Simulation summary

one added water molecule (whole or as two hydroxyls) in amorphous InGaZnO4 of low density (5.53 g/cm³) (at a site beside a void where it rests at charge 0 as two hydroxyls, with O bonded to Zn at 1.92 Å, In at 2.13 Å, and O bonded to Zn at 1.89 Å, Zn at 1.93 Å) was studied in HSE06 (relaxed in HSE06) (remark: a learned potential made the glass; not checked against measurements, and a related check on crystals missed; one site in one model), where its total energy of the two-hydroxyl configuration minus that of the molecular configuration equals -0.29 eV.
Within rev-vdW-DF2, the band of the O-H stretch of weakly hydrogen-bonded OH bonded to Si (the lower in wavenumber of 2 such; one mode per cell) at the reacting site after the step O-H* + HfCl4 → O-HfCl3* + HCl on (101)-oriented alpha-cristobalite SiO2 with 4.9 Q3 Si-OH surface sites per nm² (1.6 nm² surface cell) (remark: not checked against measurements; the product may have lower forms) is found to have an infrared intensity I_⊥ (per cell, field perpendicular to the surface plane) of 120 km/mol.